Within a mean-field microkinetic model on r²SCAN+rVV10//rev-vdW-DF2 (worse than guessing on published processes), thermal (plasma-free) ALD of W on the (110) face of tungsten with each W((CH<sub>3</sub>)<sub>3</sub>CN)2(N(CH<sub>3</sub>)<sub>2</sub>)2 dose followed by a dose of CH<sub>3</sub>OH (doses: 10 Pa for 2 s then 100 Pa for 10 s, with 5 s purges) (remark: this model missed its lab check; the model has no sink for the precursor's carbon, so any that stays limits growth; no growth of W, with solid C favoured; that may be false, as this functional puts deposition too far uphill) is found to have a net W growth per cycle (100 °C) of 0.00 atoms/nm², a net W growth per cycle (200 °C) of 0.00 atoms/nm², a net W growth per cycle (300 °C) of 0.00 atoms/nm² and a net W growth per cycle (400 °C) of 0.00 atoms/nm².